{"compound": "[Ir(NH3)5(H2O)]3+ in water", "system": "octahedral, singlet", "method": "B3LYP-D4/C-PCM with no outer waters", "shortest bond length from Ir to ammonia [Å]": 2.065, "longest bond length from Ir to ammonia [Å]": 2.105, "bond length from Ir to water [Å]": 2.128}
{"compound": "aqueous [Ir(NH3)5(H2O)]⁴⁺", "system": "octahedral, doublet", "method": "B3LYP-D4/C-PCM with no outer waters", "shortest bond length from Ir to ammonia [Å]": 2.051, "longest bond length from Ir to ammonia [Å]": 2.099, "bond length from Ir to water [Å]": 1.994}
{"compound": "[Ir(NH3)2(H2O)4]⁴⁺ in aqueous solution", "system": "octahedral, doublet", "method": "B3LYP-D4/C-PCM with no outer waters", "shortest bond length from Ir to ammonia [Å]": 2.046, "longest bond length from Ir to ammonia [Å]": 2.059, "shortest bond length from Ir to water [Å]": 1.968, "longest bond length from Ir to water [Å]": 2.090}